Simulation summary

PBEsol on HSE06 geometries gives a Si vacancy (charge -1; spin moment 1 μB; 2.2 Å into the 4H-SiC from the interface; nearest its centre are C at 0.5 Å, C at 1.6 Å and C at 1.7 Å) in a stack of 4H-SiC(11$\bar{2}$0)/SiO$_{2}$ interface structure (remark: atoms' shifts narrowly missed their lab check; one small model of the interface; includes a wider rearrangement of the stack; atoms move off their sites) a C 1s ΔBE due to the defect (initial state, single atom, r = 3.2 Å from the defect centre) of -0.33 eV.